Computed values

Formula & System & Method & Remark & Maximum cumulative energy rise as the domain wall passes the defect, easier direction [eV] & Overall energy barrier for the domain wall to pass the defect, harder direction [eV] \\
\hline
La_Hf–V_O at the head-to-tail 90° (011) DW in o-Hf$_{0.5}$Zr$_{0.5}$O$_2$ (Pca21) & a twin that exchanges b and c, by the operation (a,c,b), cations ordered in planes that alternate along a, charge +1, defect at (0, 0, 0) and (0.25, -0.25, -0.25) of the non-polar parent's cell, 3-fold O site, one defect per 75 Å² of wall, wall moving with oxygen staying in its cation tetrahedron & LDA on r2SCAN+rVV10 geometries & not checked against measurements; the periodic cell distorts the wall's potential step; the wall slides freely from some places; only estimated from the clean wall's barrier; uncorrected for its images' field, which can attract the wall & 0.729 & 0.730 \\